{"formula": "β-Si₃N₄(0001) with NH₂ and NH coverages of 6.0 and 6.0 nm⁻²", "case": "band of the rock of NH2 bonded to Si (the lower in wavenumber of 2 such; one mode per cell) at the reacting site after the step N-MoF5* + NH3 → N-MoF4(NH2)* + HF (earlier: MoF6 binds at N-H and loses F as HF; one surface proton had also moved), 1.5 nm² cell", "xc": "r2SCAN+rVV10", "remark": "such values missed their lab check in r2SCAN+rVV10; the product may have lower forms", "harmonic wavenumber after deuteration (H → D) [1/cm]": 676}